formula  system  functional  remark  result
Si–Ge bond oxidation in Si(OH)2F-GeH3 (SiGe cluster model) by aqueous H2O2  stepwise oxidation mechanism, 3 additional explicit waters, etchant concentration 1 mol/L  r2SCAN-D4/SMD//B3LYP-D4  this method missed its lab check; ωB97M-V's barriers for Ge and SiGe are far above those from measured etch rates  Gibbs energy barrier at 25 °C (largest rise from the reactants or any minimum reached first) 40.1 kJ/mol; log10 of the Eyring rate per bond in s⁻¹ (25 °C, 1 mol/L of etchant) 5.8
H3PO4-mediated Al–N bond scission in the AlN model cluster Al(OH)2(H2O)-NH2 in water  with 3 extra explicit water molecules and 1 M etchant, route where the new group first attaches to the metal  PBE0-D3(BJ)/SMD//B3LYP-D4  this method missed its lab check; the metal has fewer neighbors than in many solids, so may react far more easily than its film; the metal may hold too few waters; ωB97M-V's barriers on metals are below measured ones  Gibbs energy barrier at 25 °C (largest rise from the reactants or any minimum reached first) 34.6 kJ/mol; log10 of the Eyring rate per bond in s⁻¹ (25 °C, 1 mol/L of etchant) 6.7
aqueous cleavage of the Si-Si bond of SiF-Si at a corner of a ten-atom cage cut from silicon and capped with H, as on a (111) face (a cluster model of silicon) by water (helped by H3PO4)  with 3 extra explicit water molecules and 1 M etchant, via an associative route other than the lowest route identified  ωB97M-V/SMD//B3LYP-D4  this method missed its lab check; rough, as a constrained structure stands in for a saddle  Gibbs energy barrier at 25 °C (largest rise from the reactants or any minimum reached first) 109.0 kJ/mol
aqueous cleavage of the B-O bond of BF2-OSi(OH)3 (a cluster model of borosilicate glass) by F⁻ with NH4⁺  microsolvated by 3 additional H2O, c(preassociated etchant) = 1 mol/L, associative path  LC-ωPBE-D3(BJ)/SMD//B3LYP-D4  this method missed its lab check  Gibbs energy barrier at 25 °C (largest rise from the reactants or any minimum reached first, even off the path) 107.0 kJ/mol; log10 of the Eyring rate per bond in s⁻¹ (25 °C, 1 mol/L of preassociated etchant) -6.0
hydrolysis of the Si-Si bond in Si(OH)3-SiH2F (a cluster model of silicon) in aqueous solution  associative mechanism, in pure water, 3 extra water molecules treated explicitly  ωB97M-V/C-PCM//B3LYP-D4  this method missed its lab check  Gibbs energy barrier at 25 °C (largest rise from the reactants or any minimum reached first) 104.0 kJ/mol; log10 of the Eyring rate per bond in s⁻¹ (25 °C, in pure water) -5.4
aqueous cleavage of the Si-Sb bond of SiH2(OH)-SbH2 (a cluster model of antimony-doped silicon) by OH⁻ with N(CH3)4⁺  extra explicit H2O: 3, etchant: 1 mol/L, preassociated, pathway: direct, no adduct  ωB97M-V/C-PCM//B3LYP-D4  this method missed its lab check  Gibbs energy barrier at 25 °C (largest rise from the reactants or any minimum reached first) 45.9 kJ/mol; log10 of the Eyring rate per bond in s⁻¹ (25 °C, 1 mol/L of preassociated etchant) 4.8
the aqueous oxidation of the Al-Sb bond of AlCl2(H2O)-SbH2 (a cluster model of AlSb) by Br2  3 further explicit waters, etchant at 1 mol/L, one-step oxidation  PBE0-D3(BJ)/SMD//B3LYP-D4  this method missed its lab check; rough, as its top isn't a saddle; the metal has fewer neighbors than in many solids, so may react far more easily than its film; the metal may hold too few waters; ωB97M-V's barriers on metals are below measured ones  Gibbs energy barrier at 25 °C (largest rise from the reactants or any minimum reached first) 21.8 kJ/mol; log10 of the Eyring rate per bond in s⁻¹ (25 °C, 1 mol/L of etchant) 9.0
Si–O bond cleavage in Si(OSiH3)2F-OSiH3 (SiO2 cluster model) by HO2⁻ in aqueous solution with the anion's O–O bond left intact  microsolvated by 3 extra waters, 1 mol/L etchant, associative route  ωB97M-V/SMD//B3LYP-D4  this method missed its lab check; another of the molecules may react from a side branch more easily  Gibbs energy barrier at 25 °C (largest rise from the reactants or any minimum reached first) 67.6 kJ/mol; log10 of the Eyring rate per bond in s⁻¹ (25 °C, 1 mol/L of etchant) 1.0
the aqueous cleavage of the Si-O bond of Si(OH)2F-OSi(OH)3 (a cluster model of SiO2) by HF  2 further explicit waters, etchant at 1 mol/L, an alternative to the lowest path found, associative path  r2SCAN-D4/SMD//B3LYP-D4  this method missed its lab check  Gibbs energy barrier at 25 °C (largest rise from the reactants or any minimum reached first) 32.3 kJ/mol
hydrolysis of the Si-Si bond in SiH2(SiH3)-SiH3 (a cluster model of silicon) in aqueous solution  without additional explicit water molecules, etchant 1 mol L⁻¹, direct path (no adduct)  r2SCAN-D4/SMD//B3LYP-D4  this method missed its lab check  Gibbs energy barrier at 25 °C (largest rise from the reactants or any minimum reached first) 175.7 kJ/mol; log10 of the Eyring rate per bond in s⁻¹ (25 °C, in pure water) -18.0
the aqueous cleavage of the Si-N bond of Si(NH2)F2-N(SiH3)2 (a cluster model of silicon nitride) by two HF  3 further explicit waters, etchant at 1 mol/L, its parts already together, an alternative to the lowest path found, associative path  PBE0-D3(BJ)/SMD//B3LYP-D4  this method missed its lab check; rough, as a constrained structure stands in for a saddle; ωB97M-V's Si-N barriers are far below those from measured etch rates  Gibbs energy barrier at 25 °C (largest rise from the reactants or any minimum reached first) 41.8 kJ/mol
aqueous cleavage of the Si-O bond of Si(OH)2-O in the ring Si(OH)2O(SiH2O)4 (a cluster model of SiO2) by HO2⁻ (keeping its O-O bond)  microsolvated by 3 extra waters, 1 mol/L etchant, associative route  LC-ωPBE-D3(BJ)/SMD//B3LYP-D4  this method missed its lab check  Gibbs energy barrier at 25 °C (largest rise from the reactants or any minimum reached first) 59.1 kJ/mol; log10 of the Eyring rate per bond in s⁻¹ (25 °C, 1 mol/L of etchant) 2.4
germanium–hydrogen bond scission in GeH3-H on reaction with NH2O⁻ under aqueous conditions  3 additional explicit waters, etchant concentration 1 mol/L, direct mechanism with no adduct formation, alternative to the lowest-energy path located  ωB97M-V/SMD//B3LYP-D4  this method missed its lab check; ωB97M-V's barriers for Ge and SiGe are far above those from measured etch rates  Gibbs energy barrier at 25 °C (largest rise from the reactants or any minimum reached first) 129.0 kJ/mol
hydrolysis of the Ge-H bond of GeH2(GeH3)-H (a cluster model of germanium) by water assisted by H3PO4 in aqueous solution  3 more waters included explicitly, 1 mol dm⁻³ etchant, proceeds directly with no adduct  ωB97M-V/C-PCM//B3LYP-D4  this method missed its lab check; ωB97M-V's barriers for Ge and SiGe are far above those from measured etch rates  Gibbs energy barrier at 25 °C (largest rise from the reactants or any minimum reached first) 170.5 kJ/mol; log10 of the Eyring rate per bond in s⁻¹ (25 °C, 1 mol/L of etchant) -17.1
Si–Si bond oxidation by H2O2 in the presence of NH3 in water (SiHF2-SiH3 cluster model of Si)  cluster + 3 explicit waters, 1 mol dm⁻³ etchant as a preassociated complex, competing non-lowest path, multistep oxidation  ωB97M-V/SMD//B3LYP-D4  this method missed its lab check  Gibbs energy barrier at 25 °C (largest rise from the reactants or any minimum reached first) 32.3 kJ/mol
aqueous cleavage of the Si-Ge bond of Si(OH)2-Ge on an edge of a ten-atom cage cut from silicon and capped with H, as on a (100) face, with Si elsewhere (a cluster model of SiGe) by HF  with 3 extra explicit water molecules and 1 M etchant, via an associative route other than the lowest route identified  PBE0-D3(BJ)/SMD//B3LYP-D4  this method missed its lab check; ωB97M-V's barriers for Ge and SiGe are far above those from measured etch rates  Gibbs energy barrier at 25 °C (largest rise from the reactants or any minimum reached first) 66.8 kJ/mol
aqueous H2O2 with HCl oxidizing the Ge-Ge bond of the germanium model cluster Ge(OH)3-GeH3  3 extra waters included explicitly, relative to the preassociated etchant at 1 M, multistep oxidation path  r2SCAN-D4/SMD//B3LYP-D4  this method missed its lab check; a lower path may exist; ωB97M-V's barriers for Ge and SiGe are far above those from measured etch rates  Gibbs energy barrier at 25 °C (largest rise from the reactants or any minimum reached first) 78.3 kJ/mol; log10 of the Eyring rate per bond in s⁻¹ (25 °C, 1 mol/L of preassociated etchant) -0.9
aqueous-phase Si–N bond scission by H3PO4 + H3O⁺ in the SiCN model cluster Si(CH3)2(NH2)-NHSiH3  microsolvated by 3 additional H2O, c(preassociated etchant) = 1 mol/L, associative path  PBE0-D3(BJ)/SMD//B3LYP-D4  this method missed its lab check; the vibrations don't confirm a saddle; ωB97M-V's Si-N barriers are far below those from measured etch rates  Gibbs energy barrier at 25 °C (largest rise from the reactants or any minimum reached first) 27.0 kJ/mol; log10 of the Eyring rate per bond in s⁻¹ (25 °C, 1 mol/L of preassociated etchant) 8.1
aqueous cleavage of the Si-H bond of SiH2(NH2)-H (a cluster model of hydrogen-rich nitride or polysilazane) by water  associative mechanism, in pure water, 3 extra water molecules treated explicitly  DLPNO-CCSD(T)/CBS//B3LYP-D4 plus ωB97M-V/SMD solvation  this method missed its lab check; probably overstates the barrier, as another protonated group would leave first  Gibbs energy barrier at 25 °C (largest rise from the reactants or any minimum reached first) 109.5 kJ/mol; log10 of the Eyring rate per bond in s⁻¹ (25 °C, in pure water) -6.4
the aqueous cleavage of the Cd-Se bond of Cd(OH)(H2O)2-SeH (a cluster model of CdSe) by OH⁻  3 further explicit waters, etchant at 1 mol/L, hydrolysis  ωB97M-V/C-PCM//B3LYP-D4  this method missed its lab check; the metal has fewer neighbors than in many solids, so may react far more easily than its film; the metal may hold too few waters; ωB97M-V's barriers on metals are below measured ones  Gibbs energy barrier at 25 °C (largest rise from the reactants or any minimum reached first) 72.0 kJ/mol; log10 of the Eyring rate per bond in s⁻¹ (25 °C, 1 mol/L of etchant) 0.2
aqueous hydrolysis of the Si-O bond of SiF3-OPO(OH)2 (a cluster model of phosphosilicate glass) assisted by H3PO4  microsolvated by 3 extra waters, 1 mol/L etchant, associative route  ωB97M-V/C-PCM//B3LYP-D4  this method missed its lab check  Gibbs energy barrier at 25 °C (largest rise from the reactants or any minimum reached first, even off the path) 59.0 kJ/mol; log10 of the Eyring rate per bond in s⁻¹ (25 °C, 1 mol/L of etchant) 2.5
Ge–H bond cleavage in the germanium cluster model Ge(GeH3)3-H by NH2O⁻ in aqueous solution  3 more waters included explicitly, 1 mol dm⁻³ etchant, proceeds directly with no adduct  ωB97M-V/C-PCM//B3LYP-D4  this method missed its lab check; ωB97M-V's barriers for Ge and SiGe are far above those from measured etch rates  Gibbs energy barrier at 25 °C (largest rise from the reactants or any minimum reached first) 124.0 kJ/mol; log10 of the Eyring rate per bond in s⁻¹ (25 °C, 1 mol/L of etchant) -8.9
the aqueous cleavage of the Si-Si bond of Si(SiH3)F2-SiH3 (a cluster model of silicon) by F⁻  1 further explicit water, etchant at 1 mol/L, associative path  r2SCAN-D4/SMD//B3LYP-D4  this method missed its lab check; rough, as its top isn't a saddle; with so few waters the barrier may be far off  Gibbs energy barrier at 25 °C (largest rise from the reactants or any minimum reached first) 64.8 kJ/mol; log10 of the Eyring rate per bond in s⁻¹ (25 °C, 1 mol/L of etchant) 1.4
cleavage of the SiHF-Si back bond (the Si-Si bond) by aqueous F⁻ and NH4⁺ on an edge of a ten-atom Si cluster capped with H, representing a Si(100) face  associative mechanism, not the lowest pathway located, 3 additional explicit waters, preformed etchant complex at 1 mol/L  r2SCAN-D4/SMD//B3LYP-D4  this method missed its lab check; rough, as a constrained structure stands in for a saddle  Gibbs energy barrier at 25 °C (largest rise from the reactants or any minimum reached first) 56.8 kJ/mol
the aqueous cleavage of the Si-Si bond of SiH3-SiH3 (a cluster model of silicon) by water  2 further explicit waters, in pure water, an alternative to the lowest path found, direct path with no adduct  DLPNO-CCSD(T)/CBS//B3LYP-D4 plus ωB97M-V/SMD solvation  this method missed its lab check  Gibbs energy barrier at 25 °C (largest rise from the reactants or any minimum reached first) 170.3 kJ/mol
cleavage of the Si–O bond in Si(CH3)(OH)2-OSiH3, a molecular model of low-k organosilicate glass, by the F⁻ ion in water  microsolvated by 4 extra waters, 1 mol/L etchant, associative route  ωB97M-V/SMD//B3LYP-D4  this method missed its lab check  Gibbs energy barrier at 25 °C (largest rise from the reactants or any minimum reached first) 61.0 kJ/mol; log10 of the Eyring rate per bond in s⁻¹ (25 °C, 1 mol/L of etchant) 2.1; log10 of the second-order Eyring rate constant per bond in L mol⁻¹ s⁻¹ (25 °C, dilute limit) 2.1
the aqueous cleavage of the Zr-O bond of Zr(OH)2F-OZr(OH)3 (a cluster model of ZrO2) by HF with H3O⁺  3 further explicit waters, etchant at 1 mol/L, its parts already together, a path on which the metal first binds the new group  ωB97M-V/C-PCM//B3LYP-D4  this method missed its lab check; the metal has fewer neighbors than in many solids, so may react far more easily than its film; the metal may hold too few waters; ωB97M-V's barriers on metals are below measured ones; forms with a further bridge, which can be much lower, were left out  Gibbs energy barrier at 25 °C (largest rise from the reactants or any minimum reached first) 48.0 kJ/mol; log10 of the Eyring rate per bond in s⁻¹ (25 °C, 1 mol/L of preassociated etchant) 4.4
H2O2-induced Si–C bond oxidation in aqueous medium for a cluster mimicking low-k SiOC:H (Si(OH)F2-CH3)  stepwise oxidation mechanism, 3 additional explicit waters, etchant concentration 1 mol/L  PBE0-D3(BJ)/SMD//B3LYP-D4  this method missed its lab check  Gibbs energy barrier at 25 °C (largest rise from the reactants or any minimum reached first) 129.1 kJ/mol; log10 of the Eyring rate per bond in s⁻¹ (25 °C, 1 mol/L of etchant) -9.8
breaking in water of the silicon–oxygen bond of SiF3-OSiH3, a cluster mimicking SiO2, by NH2OH binding through its own oxygen  with 3 extra explicit water molecules and 1 M etchant, via an associative route other than the lowest route identified  DLPNO-CCSD(T)/CBS//B3LYP-D4 plus ωB97M-V/SMD solvation  this method missed its lab check  Gibbs energy barrier at 25 °C (largest rise from the reactants or any minimum reached first) 58.7 kJ/mol
ring opening of Si(OH)2O(SiH2O)2, a cluster model of strained SiO2, by H2PO4⁻ in aqueous solution at the Si–O bond of Si(OH)2-O  microsolvated by 3 extra waters, 1 mol/L etchant, associative route  ωB97M-V/C-PCM//B3LYP-D4  this method missed its lab check  Gibbs energy barrier at 25 °C (largest rise from the reactants or any minimum reached first) 49.1 kJ/mol; log10 of the Eyring rate per bond in s⁻¹ (25 °C, 1 mol/L of etchant) 4.2
ClO⁻-mediated Si–H bond oxidation of the Si model cluster Si(SiH3)(OH)2–H in water  stepwise oxidation mechanism, 3 additional explicit waters, etchant concentration 1 mol/L  ωB97M-V/SMD//B3LYP-D4  this method missed its lab check; only the oxidant's O transfer was searched, and its Cl transfer may be much faster  Gibbs energy barrier at 25 °C (largest rise from the reactants or any minimum reached first) 67.0 kJ/mol; log10 of the Eyring rate per bond in s⁻¹ (25 °C, 1 mol/L of etchant) 1.1; log10 of the second-order Eyring rate constant per bond in L mol⁻¹ s⁻¹ (25 °C, dilute limit) 1.1
cleavage of the Si–Ge bond by aqueous OH⁻ in the SiH2(GeH3)-GeH3 cluster model of SiGe  1 further explicit water, etchant at 1 mol/L, an alternative to the lowest path found, direct path with no adduct  r2SCAN-D4/SMD//B3LYP-D4  this method missed its lab check; with so few waters the barrier may be far off; ωB97M-V's barriers for Ge and SiGe are far above those from measured etch rates  Gibbs energy barrier at 25 °C (largest rise from the reactants or any minimum reached first) 41.1 kJ/mol